| Compound | Symmetry | Functional | Remark | Result |
|---|---|---|---|---|
| rhombohedral MoS2 | - | r²SCAN+rVV10 and r²SCAN | - | max. thickness-shear k² 2.4 %; maximum effective transverse piezoelectric coefficient e31,f 0.66 C m⁻²; largest piezoelectric energy harvesting (PEH) figure of merit 3.3 GPa |
| SrV2O(PO4)2 | Pnma | r²SCAN+U | without LO-TO splitting | highest-frequency Γ mode without LO–TO splitting 1214 cm^-1 |
| CuO8W2Zn | P1 | r²SCAN and HSE06 | - | max. thickness-shear k² 16.6 %; maximum effective transverse piezoelectric coefficient e31,f 1.76 C m⁻²; largest piezoelectric energy harvesting (PEH) figure of merit 18.6 GPa |
| Ba2YInSe5 | Cmc21 | r²SCAN+rVV10 and r²SCAN | - | elastic stiffness constant C44 20.2 GPa; elastic stiffness constant C55 33.8 GPa; elastic stiffness constant C66 25.7 GPa |